| Formula | Space group | Theory | Result |
|---|---|---|---|
| monoclinic Sr3V5S11 | No. 15 | r2SCAN | magnetisation 0.21 T |
| zinc silicate phase IV | - | r2SCAN | mean Bader basin volume (Zn) 10.5 Å³; mean Bader basin volume (Si) 2.8 Å³; mean Bader basin volume (O) 14.2 Å³ |
| FeBrO2 | P2/c | r2SCAN+U | electrons per atom (filled shells, Fe 3d) 5.6; band centre from the valence band top (filled shells, Fe 3d) -7.69 eV; electrons per atom (filled shells, Br 4p) 4.6; band centre from the valence band top (filled shells, Br 4p) -3.32 eV; electrons per atom (filled shells, O 2p) 5.0; band centre from the valence band top (filled shells, O 2p) -4.78 eV |
| tetragonal TiTaZn2 | No. 123 | r2SCAN | colour CIELAB (L*) 76; colour CIELAB (a*) -1; colour CIELAB (b*) 0.00; colour CIELAB (C*) 1 |